Formula, Symmetry, Case, Functional, Remark, Result
trigonal PbZn5S6, "P3m1, trigonal", -, PBEsol+U, -, cell volume per atom 20.3 Å³/atom
orthorhombic ordered LiTa0.5Nb0.5O3, "Amm2, orthorhombic", +1.5% biaxial strain parallel to (100), PBE, doubtful, electron band mass 2.79 m0
tetragonal CdPbS2, "P4/mmm, tetragonal", under 2 GPa, PBEsol, -, calculated bandgap energy 0.00 eV
CuSb2GaSe5, P3m1, -, rVV10, -, ΔH_f -0.23 eV/atom